According to mBEEF, a Mn_Pd^{0} center in SrPdMnGe2 (I-4m2) (25-atom supercell, referenced to the pure elements) (remark: doubtful: it includes the strain energy of another functional's geometry) has a ΔE_f of 1.3 eV.
At the HSE level, a v_Ta^{0} center (9-fold site) in Ta5B2P (Fmmm) (32-atom supercell, referenced to the pure elements) (remark: doubtful: it includes the strain energy of another functional's geometry) shows a ΔE_f of 4.9 eV.
At the r²SCAN level, a Va_Ge^{0} center in V6SnGe (Pm-3) (32-atom supercell, referenced to the pure elements) shows a ΔE_f of 5.2 eV.
According to PET-OMat-S (machine-learned potential), a Va_Ru^{0} center in VRuCoGa (P4mm) (32-atom supercell, referenced to the pure elements) has a ΔE_f of 1.7 eV.
At the r²SCAN level, a neutral C vacancy (next to 4 Ti and 2 W) in WTiC2 (Pmm2) (32-atom cell, from the pure elements) shows a ΔE_f of 0.5 eV.
At the HSE level, an In_Al^{0} center in In5Al2As7 (I-4m2) (28-atom supercell, referenced to the pure elements) (remark: doubtful: it includes the strain energy of another functional's geometry) shows a ΔE_f of 0.5 eV.
At the vdW-DF2 level, a Ge_Al^{0} center in La3RhAl3Ge2 (P31m) (27-atom supercell, referenced to the pure elements) (remark: doubtful: it includes the strain energy of another functional's geometry) shows a ΔE_f of 0.6 eV.
At the r²SCAN+rVV10 level, a neutral Si-on-Mg antisite in MgRuCoSi (F-43m) (32-atom cell, from the pure elements) shows a ΔE_f of -2.0 eV.